Simulation summary

Calculations on an O atom (bonded to 2 Ga and 2 Zn; 2.03 Å from the defect) at an O vacancy (charge +2; the missing O was bonded to 1 Ga and 3 Zn; nearest metals Zn at 2.1 Å, Ga at 2.3 Å, Zn at 2.5 Å, Zn at 2.7 Å and Zn at 2.9 Å) in amorphous Ga-Zn oxide (Ga:Zn = 1:2) with DFT-r2SCAN (remark: such values missed their lab check; a learned potential made the glass; includes a lasting rearrangement of the glass) yield a C_Q(¹⁷O) of 4.67 MHz and an electric-field-gradient (EFG) asymmetry η of 0.63.
Calculations on an O atom (bonded to 1 In, 2 Ga and 1 Zn; 3.74 Å from the defect) at an O vacancy holding one H (charge -1; as H on metal; the missing O was bonded to 1 In, 1 Ga and 1 Zn; nearest metals Zn at 2.2 Å, Ga at 2.2 Å, In at 2.5 Å, Ga at 2.8 Å and Zn at 3.1 Å) in amorphous In-Ga-Zn oxide (In:Ga:Zn = 1:4:1) with HSE06 on r²SCAN geometries (remark: such values missed their lab check; a learned potential made the glass; it may ionize in a larger cell; metals trap two of the electrons, and in HSE06 such forms are almost never as stable as charge +1) yield a C_Q(¹⁷O) of 3.22 MHz.